DFT results

According to MS-PBEl, Ta$_{2}$PdAl$_{3}$(10-10) surface (space group No. 194) (slab thickness = 13.4 Å) has a density of states within about 0.2 eV of the Fermi level of 0.570 states/eV per atom.

At the r2SCAN meta-GGA level, La$_{3}$Cu$_{2}$Sn$_{2}$(100) surface (space group No. 71) (slab thickness = 8.8 Å) shows a density of states within about 0.2 eV of the Fermi level of 0.706 states/eV per atom, a spin polarisation near the Fermi level of 34.88 % and a largest spin moment on one atom of 0.210 μB.